DFT results

rock-salt InN (Fm-3m), (110) surface, 6.7 Å film
functional: PET-OMAD-S (machine-learned potential)
surface energy per unit area: 1.57 J/m²

rhombohedral YInAl<sub>2</sub>N<sub>4</sub> (R3m, rhombohedral), (11-20) face, slab thickness = 7.8 Å
functional: PET-MAD-S 1.6 (machine-learned potential)
surface energy per unit area: 1.83 J/m²

monoclinic TaNbO<sub>5</sub> (Cm, monoclinic), (010) face, slab thickness = 9.6 Å
functional: PET-OMat-S (machine-learned potential)
surface energy per unit area: 0.71 J/m²

MnFeNi (P3m1), (11-20) surface, 4.9 Å film
functional: vdW-DF-C09
remark: doubtful: it includes the strain energy of another functional's geometry
surface energy per unit area: 3.73 J/m²

cubic ordered Ta<sub>0.25</sub>Nb<sub>0.75</sub> (Fm-3m, cubic), (110) face, slab thickness = 4.6 Å
functional: MACE-MPA-0 (machine-learned potential)
surface energy per unit area: 2.07 J/m²

trigonal ordered Mg<sub>0.5</sub>Zn<sub>0.5</sub>O (P3m1, trigonal), (11-20) face, slab thickness = 4.9 Å
functional: r2SCAN+rVV10
remark: doubtful: it includes the strain energy of another functional's geometry
surface energy per unit area: 1.53 J/m²

δ′-NbN (P6<sub>3</sub>/mmc, hexagonal), (10-10) face, slab thickness = 12.8 Å
functional: DFT-r2SCAN
surface energy per unit area: 2.45 J/m²

hexagonal NiCu (P-6m2, hexagonal), (11-20) face, slab thickness = 7.4 Å
functional: DFT-PBE
remark: doubtful: it includes the strain energy of another functional's geometry
surface energy per unit area: 1.93 J/m²

Fe (Fm-3m), (001) surface, 3.4 Å film
functional: EAM (force field)
surface energy per unit area: 1.57 J/m²
measured: Fe (Im-3m): mean surface energy 2.1 J/m² (generally measured just below the melting point)

trigonal MgAl<sub>2</sub> (P-3m1, trigonal), (10-11) face, slab thickness = 5.1 Å
functional: DFT-PBEsol
surface energy per unit area: 0.79 J/m²

trigonal Te (P3121), (0001) surface, 9.9 Å film
functional: PBE+SOC
remark: doubtful: it includes the strain energy of another functional's geometry
surface energy per unit area: 0.38 J/m²

IrGe (Pnma), (010) surface, 7.1 Å film
functional: DFT-r2SCAN
surface energy per unit area: 1.73 J/m²